Calculated properties

formula & system & method & remark & energy barrier from the adsorbed reactants to the transition state [eV] & energy of the transition state with respect to the infinitely separated reactants [eV] & ΔE‡_rev (adsorbed products → TS) [eV] \\
\hline
α-quartz SiO$_{2}$(10-10) with 7.6 vicinal silanols per nm² & etch step (*O)Si(OH)3 + H2O(g) → *OH + Si(OH)4(g) (H2O breaking the last Si-O back bond, with a neighbouring group of the surface as the proton's relay; once the site has reacted with 2 H2O), lateral cell size: 1.31 nm² & RPBE//r2SCAN+rVV10 & r2SCAN+rVV10 missed its lab check on barriers & 2.03 & 1.67 & 1.83 \\